Simulation summary

hafnium zirconate [Cmmm], Ca atom occupying a Hf lattice site; hybrid DFT (HSE06); shortest Ca–O bond length, q = +1: 2.12 Å; off-centre displacement of the Ca atom at charge +1: 0.35 Å; shortest Ca–O bond length, q = -2: 2.22 Å; off-centre displacement of the Ca atom at charge -2: 0.00 Å